Within DFT (r2SCAN), a Va_{Mo}⁰ center (14-fold site) in Mo3 Si4 Zr2 [No. 14] (36-atom cell, from the pure elements) is found to have a ΔEf of 1.9 eV.